DFT results

Task: estimate the MACE-MPA-0 (machine-learned potential) result for a neutral Zr vacancy defect (VZr) in ScZr₃N in Pm3̄m (35-atom supercell, elemental reference states).
Answer: ΔEf 3.06 eV

Q: What does HISS give for RbBeCl₃ in C2/m?
A: The calculated width of the largest electronic gap close to EF is 7.681 eV and the calculated gap between the highest occupied and lowest unoccupied levels is 7.681 eV.

Q: What does rVV10 give for a two-dimensional structure of GeRhTe₃ in R3̄ (thickness of 2 layers)?
A: The cleaving energy is 0.44 J/m^2.

Task: estimate the GGA-PBEsol result for HgGePAs in Cc.
Answer: average nearest-neighbor distance around Hg (CN = 4) 2.584 Å